DFT results

Task: estimate the r²SCAN result for LiVPt6 (P4/mmm).
Answer: magnetic moment 0.00 μB/atom

Q: What does r2SCAN+U+rVV10 give for Rb3TlCr2Br9 (P-3m1)?
A: The magnetic moment is 0.00 μB/atom.

Q: What does r²SCAN give for CrIrAl5 (P4/mmm)?
A: The magnetic moment is 0.47 μB/atom.

Task: estimate the r²SCAN result for MnRh6Zn (P4/mmm).
Answer: magnetic moment 0.00 μB/atom

Task: estimate the r2SCAN+rVV10 result for TlGdSe4 (P4/nbm).
Answer: magnetic moment 0.00 μB/atom

Task: estimate the r²SCAN result for Ce3NiS6 (Cmc21).
Answer: magnetic moment 0.00 μB/atom

Task: estimate the r²SCAN result for Chevrel-phase BaMo6S8.
Answer: magnetic moment 0.13 μB/atom

Task: estimate the r²SCAN result for LuGa (Cmcm).
Answer: magnetic moment 0.10 μB/atom

Q: What does r²SCAN give for TlCuScF6 (C2)?
A: The magnetic moment is 0.11 μB/atom.

Task: estimate the r²SCAN result for Cr2NiB2 (P4/mbm).
Answer: magnetic moment 0.00 μB/atom

Task: estimate the r2SCAN+rVV10 result for Tl2MnSnTe4 (I-42m).
Answer: magnetic moment 0.00 μB/atom

Q: What does r²SCAN give for ScTi5Ga6 (C2/m)?
A: The magnetic moment is 0.18 μB/atom.

Q: What does r²SCAN give for LiGdO2 (P21/c)?
A: The magnetic moment is 0.00 μB/atom.

Task: estimate the r²SCAN result for Ba4Mg3Ga2 (C2/m).
Answer: magnetic moment 0.07 μB/atom

Task: estimate the r2SCAN+U result for CsTl2NpI8 (P-1).
Answer: magnetic moment 0.25 μB/atom

Task: estimate the r²SCAN result for Zr11Pt4Zn9 (Cmmm).
Answer: magnetic moment 0.05 μB/atom

Task: estimate the r2SCAN+rVV10 result for Ag2PuI6 (R3).
Answer: magnetic moment 0.44 μB/atom

Task: estimate the r²SCAN result for Cr4MnRh15 (P4/mmm).
Answer: magnetic moment 0.00 μB/atom

Q: What does r2SCAN+U give for Ag2CuMgF6 (P21/c)?
A: The magnetic moment is 0.00 μB/atom.

Task: estimate the r²SCAN result for Sc8Cu2Ag (C2/m).
Answer: magnetic moment 0.00 μB/atom

Task: estimate the r2SCAN+rVV10 result for Fr2MnTe2 (Ibam).
Answer: magnetic moment 0.00 μB/atom

Task: estimate the r²SCAN result for Ni2Pt2Cu (Immm).
Answer: magnetic moment 0.42 μB/atom

Q: What does r²SCAN give for Sc4Co2Ag (R-3m)?
A: The magnetic moment is 0.00 μB/atom.

Q: What does r²SCAN give for K2IrF6 (P-3m1)?
A: The magnetic moment is 0.00 μB/atom.